Simulation summary

Formula & Symmetry & System & Theory & Remark & Result \\
\hline
AgCuPS4 & I-4 & neutral Ag vacancy, 35-atom cell & GGA-PBEsol & - & DOS within ~0.4 eV of E_F 0.615 states/eV per atom \\
NiIr7Ge4 & C2/m, No. 12 & - & HSE06 & - & DOS within ~0.4 eV of E_F 0.399 states/eV per atom \\
Pd3S & Cmcm, No. 63 & Ag_Pd defect (9-fold site), 1 in every 24 substituted & HSE06 & - & substitutional energy 0.4 eV \\
Ca3Ag2Zn & P4/mmm & (101) surface, 13.8 Å film & PET-MAD-S 1.6 (machine-learned potential) & - & E_surf 0.9 J/m^2 \\
Ga3AlBa6Ge2Si2 & P1, No. 1 & - & r²SCAN & - & theoretical density 4.813 g/cm³; nearest-neighbor distance averaged over all atoms 2.939 angstrom; lattice constant a 6.672 angstrom; cell length b 6.672 angstrom; cell length c 10.46 angstrom; average bond length from Al to its 3 closest atoms 2.536 angstrom \\
Co8Cr & I4/mmm, No. 139 & - & r²SCAN & - & lattice constant a 7.507 angstrom; cell length c 3.525 angstrom \\
Ni13Cr2 & P-1, No. 2 & neutral V_Ni defect (site 5 of 7), 30-atom supercell, Ni-rich conditions & PET-OMat-S (machine-learned potential) & - & ΔE_f 1.8 eV \\
SnPb3S4 & P-1, No. 2 & neutral Pb_Sn defect, supercell size: 32 atoms & HSE06 & - & average nearest-neighbor outward relaxation at the defect site 0.043 angstrom; maximum atomic displacement in the host lattice 0.045 angstrom \\
Sb2AsS2 & C2/m, No. 12 & Cr_Sb defect (3-fold site), 1 in every 12 substituted & HISS & - & theoretical widest band gap in the vicinity of the Fermi level 0.860 eV; theoretical E_LUMO − E_HOMO 0.860 eV; total magnetic moment per cell 3 μ_B; maximum site-projected spin moment 3.204 μ_B \\
AlGaAs2 & Cm, No. 8 & neutral V_Al defect, supercell size: 40 atoms & GGA-PBEsol & - & average nearest-neighbor outward relaxation at the defect site 0.058 angstrom; maximum atomic displacement in the host lattice 0.576 angstrom \\
Pb7Se6Te & C2/m, No. 12 & - & HISS & - & theoretical direct band gap 0.891 eV; hole conductivity effective mass (directional harmonic mean) 0.131 m₀ \\
Co2Sc2Si & C2/m, No. 12 & neutral V_Co defect, supercell size: 35 atoms & N12 & - & DOS within ~0.4 eV of E_F 0.975 states/eV per atom \\
Ti3N & R-3c, No. 167 & - & PET-MAD-S 1.6 (machine-learned potential) & - & bulk modulus B_0 167 GPa \\
RuNa2F6 & P-31m, No. 162 & Rb_Na defect, 1 in every 6 substituted & PET-OMat-S (machine-learned potential) & - & substitutional energy 0.4 eV \\
In4PAs2Sb & I-4 & - & HSEsol+SOC & - & theoretical widest band gap in the vicinity of the Fermi level 0.387 eV; theoretical E_LUMO − E_HOMO 0.387 eV \\
ZrTiGe4O12 & C2 & neutral Li interstitial, 36-atom cell & SCAN+rVV10 & - & theoretical widest band gap in the vicinity of the Fermi level 3.735 eV; theoretical E_LUMO − E_HOMO 0.131 eV \\
MgRb3H5 & I4/mcm, No. 140 & Ga_Mg defect, 1 in every 4 substituted & HSE06 & doubtful: it includes the strain energy of another functional's geometry & substitutional energy 1.8 eV \\
AlAg6 & C2/m, No. 12 & (001) surface, 18.8 Å thick layer & vdW-DF2 & - & theoretical band-gap energy 0.0 eV \\
ZrHf2S4Se2 & P3m1, No. 156 & As_Se defect (next to 3 Hf), 1 in every 8 substituted & r2SCAN+D3(BJ) & doubtful: the k-mesh, or the interpolation on it, may be too coarse & cell length c 18.02 angstrom; average distance from the dopant site to its 3 nearest neighbors 2.708 angstrom; volume change per atom -0.395 % \\
AuSb2F12 & P-1, No. 2 & neutral H_i defect, supercell size: 30 atoms & r2SCAN+D3(BJ) & doubtful: the average over energy may be far from the value at the Fermi level itself, and can even change the other way & DOS within ~0.4 eV of E_F 0.205 states/eV per atom \\
Li3MnO4 & Pmn21 & F substituting for O (site 1 of 3), 12.5% F & SOGGA & - & theoretical E_LUMO − E_HOMO 1.067 eV \\
Hf2S3Te & C2/m, No. 12 & freestanding sheet, 4L & HISS+SOC & doubtful: this k-mesh is coarse for a metal & E_vac − E_VBM 5.5 eV \\
AgCuSn & F-43m & In substituting for Ag, 1 in 8 & r²SCAN & - & lattice constant a 6.149 angstrom; average distance from the dopant site to its 4 nearest neighbors 2.655 angstrom; volume change per atom 1.171 % \\
Ni2PdTiGe2 & P4mm, No. 99 & As_Ge defect (next to 4 Ni, 4 Pd and 1 Ti), 1 in every 8 substituted & LDA & doubtful: it includes the strain energy of another functional's geometry & substitutional energy -0.2 eV \\